Na₄Mg₂SeS₃ (space group P1) by r²SCAN → energy relative to the ordered Fmm2 structure -0.017 meV per atom